Computed values

Cu3TiO4 (C2/m) / Meep, on r²SCAN+U with the gap of HSE06 / wire-grid extinction ratio at 193 nm: 32.9 dB / wire-grid transmittance at 193 nm: 28 %
As3Se4 (C2/m) / Meep, on r²SCAN+rVV10 / wire-grid extinction ratio at 193 nm: 5.4 dB / wire-grid transmittance at 193 nm: 19 %
silver tantalate (R-3c), gap: HSE06, wavelength: 193, period: 100, width: 30, height: 150 / an index that was given by hand (remark: with an index that was given by hand) / wire-grid extinction ratio at 193 nm: 55.0 dB / wire-grid transmittance at 193 nm: 28 % / film's refractive index n at 193 nm: 2.22 / film's extinction coefficient k at 193 nm: 1.15
PbLa3Pd3AuO10 (Pm) / Meep, on r²SCAN with the gap of HSE06 / wire-grid extinction ratio at 193 nm: 38.1 dB / wire-grid transmittance at 193 nm: 26 %
Sb3AsO6 (P21) / Meep, on r²SCAN+rVV10 with the gap of HSE06 / wire-grid extinction ratio at 193 nm: 38.8 dB / wire-grid transmittance at 193 nm: 25 %
Dy2Ni3P3O (P4/nmm) / Meep, on r²SCAN / wire-grid extinction ratio at 193 nm: 38.6 dB / wire-grid transmittance at 193 nm: 27 %
Sr2NiIr2 (Immm) / Meep, on r²SCAN / wire-grid extinction ratio at 193 nm: 11.8 dB / wire-grid transmittance at 193 nm: 24 %
Cu2SnSe2Br2 (R-3m) / Meep, on r²SCAN / wire-grid extinction ratio at 193 nm: 34.3 dB / wire-grid transmittance at 193 nm: 28 %
1:2 ordered perovskite barium magnesium niobate / Meep, on r²SCAN with the gap of HSE06 / wire-grid extinction ratio at 193 nm: 37.3 dB / wire-grid transmittance at 193 nm: 25 %
BaMgSi (P4/nmm) / Meep, on r²SCAN / wire-grid extinction ratio at 193 nm: 6.5 dB / wire-grid transmittance at 193 nm: 24 %
LiBa4Ge2ON5 (P1) / Meep, on r²SCAN with the gap of HSE06 / wire-grid extinction ratio at 193 nm: 48.1 dB / wire-grid transmittance at 193 nm: 28 %
AlTeBr (Pnnm) / Meep, on r²SCAN+rVV10 with the gap of HSE06 / wire-grid extinction ratio at 193 nm: 26.4 dB / wire-grid transmittance at 193 nm: 28 %